Simulation summary

0.25 ML O(fcc)/Ir(111)-(2×2), Ge atom (bonded to 4 Cl, and to O of the surface) of intact adsorbed GeCl4, coverage = 0.98/nm2
functional: r2SCAN ΔSCF on r2SCAN+rVV10 geometries
remark: not checked against measurements; a 3p hole stands in for the 3d one; at best metastable, as a reacted form is lower
XPS chemical shift of Ge 3d5/2 vs. Ge bonded to 4 Cl in GeCl4(g) (adsorbate-free surface work function added): -2.94 eV
initial-state Ge 3d5/2 binding energy shift (vs. Ge bound to 4 Cl in gaseous GeCl4, work function of the adsorbate-free surface added): -0.15 eV
final-state (FS) term of the Ge 3d5/2 CLS (ref. Ge bound to 4 Cl in GeCl4 gas, adsorbate-free surface WF added): -2.79 eV